Formula & Space group & Functional & Result \\
\hline
LaPtO$_3$ & Pbcm & r2SCAN & rms displacement at 298 K (La, a) 0.076 Å; rms displacement at 298 K (La, b) 0.082 Å; rms displacement at 298 K (La, c) 0.076 Å; rms displacement at 298 K (Pt, a) 0.076 Å; rms displacement at 298 K (Pt, b) 0.067 Å; rms displacement at 298 K (Pt, c) 0.061 Å \\
KAl2(PO4)2(OH)·4H2O & Pba2 & r2SCAN+rVV10 & rms displacement at 298 K (H, a) 0.169 Å; rms displacement at 298 K (H, b) 0.183 Å; rms displacement at 298 K (H, c) 0.153 Å; rms displacement at 298 K (P, a) 0.069 Å; rms displacement at 298 K (P, b) 0.072 Å; rms displacement at 298 K (P, c) 0.069 Å \\
KSmSe$_2$ & R-3m & r2SCAN+rVV10 & rms displacement at 298 K (K, c) 0.116 Å; rms displacement at 298 K (K, perpendicular to c) 0.131 Å; rms displacement at 298 K (Sm, c) 0.103 Å; rms displacement at 298 K (Sm, perpendicular to c) 0.088 Å; rms displacement at 298 K (Se, c) 0.098 Å; rms displacement at 298 K (Se, perpendicular to c) 0.096 Å \\
Cu$_2$In$_2$SiS$_6$ & Cc & r2SCAN & rms displacement at 298 K (Cu, a) 0.150 Å; rms displacement at 298 K (Cu, b) 0.146 Å; rms displacement at 298 K (Cu, c) 0.152 Å; rms displacement at 298 K (In, a) 0.103 Å; rms displacement at 298 K (In, b) 0.123 Å; rms displacement at 298 K (In, c) 0.100 Å \\
YCuO$_3$ & Pbcm & r2SCAN & rms displacement at 298 K (O, a) 0.082 Å; rms displacement at 298 K (O, b) 0.078 Å; rms displacement at 298 K (O, c) 0.070 Å \\
Cu$_2$NiSiS$_4$ & Fmm2 & r2SCAN & rms displacement at 298 K (Cu, a) 0.115 Å; rms displacement at 298 K (Cu, b) 0.113 Å; rms displacement at 298 K (Cu, c) 0.111 Å; rms displacement at 298 K (Ni, a) 0.096 Å; rms displacement at 298 K (Ni, b) 0.092 Å; rms displacement at 298 K (Ni, c) 0.106 Å \\
NiPdV$_2$O$_8$ & P-3m1 & r2SCAN+U & rms displacement at 298 K (O, c) 0.089 Å; rms displacement at 298 K (O, perpendicular to c) 0.091 Å \\
Sr$_6$P$_3$N & R-3 & r2SCAN+rVV10 & rms displacement at 298 K (Sr, c) 0.132 Å; rms displacement at 298 K (Sr, perpendicular to c) 0.111 Å; rms displacement at 298 K (P, c) 0.137 Å; rms displacement at 298 K (P, perpendicular to c) 0.109 Å; rms displacement at 298 K (N, c) 0.121 Å; rms displacement at 298 K (N, perpendicular to c) 0.108 Å \\
Zr3GeO & Cmcm & r2SCAN & rms displacement at 298 K (O, a) 0.080 Å; rms displacement at 298 K (O, b) 0.071 Å; rms displacement at 298 K (O, c) 0.072 Å \\
TiVF$_6$ & R-3 & r2SCAN+U & rms displacement at 298 K (Ti, c) 0.077 Å; rms displacement at 298 K (Ti, perpendicular to c) 0.085 Å; rms displacement at 298 K (V, c) 0.079 Å; rms displacement at 298 K (V, perpendicular to c) 0.086 Å; rms displacement at 298 K (F, c) 0.122 Å; rms displacement at 298 K (F, perpendicular to c) 0.124 Å \\
RbZn$_2$(HPO$_4$)(PO$_4$) & P-1 & r2SCAN & rms displacement at 298 K (H, a) 0.185 Å; rms displacement at 298 K (H, b) 0.164 Å; rms displacement at 298 K (H, c) 0.152 Å; rms displacement at 298 K (P, a) 0.108 Å; rms displacement at 298 K (P, b) 0.109 Å; rms displacement at 298 K (P, c) 0.106 Å \\
AgIrS$_2$ & P2$_1$/m & r2SCAN & rms displacement at 298 K (Ag, a) 0.183 Å; rms displacement at 298 K (Ag, b) 0.214 Å; rms displacement at 298 K (Ag, c) 0.085 Å; rms displacement at 298 K (Ir, a) 0.061 Å; rms displacement at 298 K (Ir, b) 0.058 Å; rms displacement at 298 K (Ir, c) 0.066 Å \\
KNa2P3O9 & P-1 & r2SCAN & rms displacement at 298 K (K, a) 0.159 Å; rms displacement at 298 K (K, b) 0.172 Å; rms displacement at 298 K (K, c) 0.145 Å; rms displacement at 298 K (Na, a) 0.127 Å; rms displacement at 298 K (Na, b) 0.146 Å; rms displacement at 298 K (Na, c) 0.132 Å \\
Zr6FeGa2 & P-62m & r2SCAN & rms displacement at 298 K (Zr, c) 0.087 Å; rms displacement at 298 K (Zr, perpendicular to c) 0.081 Å; rms displacement at 298 K (Fe, c) 0.082 Å; rms displacement at 298 K (Fe, perpendicular to c) 0.095 Å; rms displacement at 298 K (Ga, c) 0.119 Å; rms displacement at 298 K (Ga, perpendicular to c) 0.080 Å \\
MgMn$_5$O$_8$ & I-4m2 & r2SCAN+U & rms displacement at 298 K (Mg, c) 0.077 Å; rms displacement at 298 K (Mg, perpendicular to c) 0.074 Å; rms displacement at 298 K (Mn, c) 0.079 Å; rms displacement at 298 K (Mn, perpendicular to c) 0.066 Å; rms displacement at 298 K (O, c) 0.087 Å; rms displacement at 298 K (O, perpendicular to c) 0.073 Å \\
Mg4FeO5 & P-1 & r2SCAN+U & rms displacement at 298 K (Mg, a) 0.064 Å; rms displacement at 298 K (Mg, b) 0.064 Å; rms displacement at 298 K (Mg, c) 0.066 Å; rms displacement at 298 K (Fe, a) 0.066 Å; rms displacement at 298 K (Fe, b) 0.063 Å; rms displacement at 298 K (Fe, c) 0.061 Å \\